First-principles data

* CsTiSnCl6 (C2): r²SCAN+U+rVV10 effective electron mass at 2° to the a direction 4.0 mₑ, electron effective mass in a direction tilted 2 degrees from the perpendicular to the ab plane 22 mₑ
* CuF3 (P6322): r²SCAN effective mass of electrons in the (001) plane 5.1 mₑ, effective electron mass in the c direction 2.9 mₑ
* Rb4AuBr3 (Cmmm): r²SCAN+rVV10 effective electron mass in the c direction 0.42 mₑ, electron mass parallel to the b-axis 1.4 mₑ, effective electron mass in the a direction 2.5 mₑ
* Cs2Si(OH)6 (R-3): r²SCAN effective mass of electrons in the (001) plane 0.48 mₑ, effective electron mass in the c direction 0.43 mₑ
* SnHPO4 (P21/c): r²SCAN+rVV10 electron effective mass along a direction 8° from [001] 0.61 mₑ, electron effective mass at 8° from the normal to the bc plane 0.78 mₑ, electron mass parallel to the b-axis 1.1 mₑ
* C12H14N4O4 (P-1): r²SCAN+rVV10 effective electron mass in the a direction 1.6 mₑ, electron effective mass at 3° from the normal to the ac plane 19 mₑ
* CsMgZn3P3 (Pmm2): r²SCAN electron mass parallel to the b-axis 0.18 mₑ, effective electron mass in the a direction 0.21 mₑ, effective electron mass in the c direction 5.2 mₑ
* Rb2TlIrO4 (I-4m2): r²SCAN effective mass of electrons in the (001) plane 1.4 mₑ, effective electron mass in the c direction 4.6 mₑ
* Na2Li2PaSe4 (C2/m): r²SCAN electron mass parallel to the b-axis 3.1 mₑ, electron effective mass along a direction 5° from [001] 4.9 mₑ, electron effective mass at 5° from the normal to the bc plane 20 mₑ
* C13H11BrO2 (P21): r²SCAN+rVV10 electron effective mass in a direction tilted 2 degrees from the perpendicular to the ab plane 5.3 mₑ, electron mass parallel to the b-axis 14 mₑ, effective electron mass at 2° to the a direction 24 mₑ
* Rb2CuCl4 (Cmce): r²SCAN+rVV10 effective electron mass in the c direction 1.6 mₑ, electron mass parallel to the b-axis 2.2 mₑ, effective electron mass in the a direction 7.2 mₑ
* Rb2SnBr4 (Cmmm): r²SCAN+rVV10 effective electron mass in the c direction 0.31 mₑ, effective electron mass in the a direction 4.6 mₑ, electron mass parallel to the b-axis 14 mₑ